Formula	Method	Remark	Formation energy relative to CH4(g), H2O(g) and H2(g) [eV]
CH2CHCH(CH2)O adsorbed on Ir(100)	r2SCAN+rVV10//rev-vdW-DF2	the same calculation in rev-vdW-DF2 missed its lab check	2.75